compound; space group; case; functional; remark; result
Mg₂Sr₃; P4/mmm, #123; neutral point defect Vac_Sr (site 4 of 4), 40-atom supercell, Mg-rich conditions; r2SCAN; -; formation energy 1.4 eV
In₅Ag; P4/mmm, #123; -; HSE06; -; density of states within about 0.2 eV of the Fermi level 0.402 states/eV per atom
Ga8N3P3Sb2; Pm; neutral Ga vacancy (site 2 of 8), 32-atom cell, from the pure elements; WC; doubtful: it includes the strain energy of another functional's geometry; formation energy 2.3 eV
MoCrCN; P3m1, #156; -; PBEsol; -; "elastic constant C33 834.0 GPa; elastic constant C44 269.5 GPa; Poisson's ratio (Hill average) 0.214; longitudinal speed of sound in a polycrystal 9.437 km/s; transverse speed of sound in a polycrystal 5.692 km/s; elastic Debye temperature 900.2 K"
InZrSb₂; Amm2, #38; -; MACE-MPA-0 (machine-learned potential); -; formation energy -0.3 eV per atom
AlScGe; P4/nmm, #129; (100)-oriented surface, 3.9 Å thin film; r2SCAN+SOC; -; work function 4.0 eV
Ru₂Cr; P6₃/mmc, #194; (101̄0)-oriented surface, 14.2 Å thin film; LDA; -; "density of states within about 0.2 eV of the Fermi level 0.835 states/eV per atom; spin polarisation near the Fermi level 15.23 %; largest spin moment on one atom 2.258 μB"
Bi₂Sb₂Se₃Te₃; P2/m, #10; 2D sheet, 2-layer; HSE06+D3; -; calculated band gap 0.6 eV
Al₂Sr₃Ge₂; Immm, #71; (010)-oriented surface, 12.0 Å thin film; HISS; -; calculated band gap 0.0 eV
VAgSrTe₃; P2₁/m, #11; (100)-oriented surface, 7.6 Å thin film; r2SCAN; -; "largest spin moment on one atom 2.312 μB; density of states within about 0.2 eV of the Fermi level 0.324 states/eV per atom; spin polarisation near the Fermi level 93.59 %"
TlCs₂Sb; Imm2, #44; point defect Si_Sb, 1 out of 9; r2SCAN; -; substitution energy 2.1 eV
Mo₂Si₅C₇; R3m, #160; -; MACE-MPA-0 (machine-learned potential); -; formation energy -0.1 eV per atom
Al₃In₄P₄As₃; P1, #1; neutral point defect Vac_In (site 1 of 4), 28-atom supercell, referenced to the pure elements; HSE06; doubtful: it includes the strain energy of another functional's geometry; formation energy 4.8 eV
chalcopyrite silver aluminium selenide; I4̄2d, #122; point defect Ta_Al, 1 out of 8; GAM; -; "net spin moment of the cell 1.926 μB; largest spin moment on one atom 1.278 μB"
LaGaSe2; Pmc21; neutral Ga-on-La antisite, 32-atom cell, from the pure elements; PET-OMAD-S (machine-learned potential); -; formation energy 4.4 eV
Fe₄Sc₂SiGeC₂; Amm2, #38; -; r2SCAN; -; volume 12 Å³ per atom
CoLa; R3̄m, #166; -; r2SCAN; -; "lattice constant a 4.000 Å; lattice constant c 22.25 Å"
La3AuAg3; Imm2; (010) surface, 9.4 Å film; HSE03; -; calculated band gap 0.0 eV
PdNi4; I4/m; (110) surface, 12.0 Å film; PBEsol; -; "density of states within about 0.2 eV of the Fermi level 1.679 states/eV per atom; spin polarisation near the Fermi level -79.20 %; largest spin moment on one atom 0.833 μB"
BiAgCuO₃; Pc, #7; -; PBEsol; -; "mean distance from Ag to its 2 nearest neighbours 2.171 Å; mean distance from Cu to its 2 nearest neighbours 1.884 Å"
SnZn₅Sc₆; Cmmm, #65; (010)-oriented surface, 7.1 Å thin film; LDA; -; work function 4.0 eV
Ga₃AgSr₂Ge₄; P4̄m2, #115; -; LDA; -; density of states within about 0.4 eV of the Fermi level 0.329 states/eV per atom
Pt2Cu; -; (0001) film, about 13 Å thick, with Ni for the outermost Pt; LDA; -; "spin polarisation near the Fermi level -59.36 %; largest spin moment on one atom 0.601 μB"
TaZr₄N₄; I4/m, #87; neutral point defect Vac_Ta, simulation box of 36 atoms; r2SCAN; -; density of states within about 0.4 eV of the Fermi level 0.304 states/eV per atom